Simulation summary

We ran r2SCAN+rVV10 on the Si2Cl6/TiN(100) adsorption system with a bare substrate (associative (non-dissociative) adsorption at 0.86 nm⁻²) (remark: partly dissociated, with a bond stretched by over 18%) and found that its net Bader charge on the adsorbate is -1.15 e and its work function change on adsorption is 1.95 eV.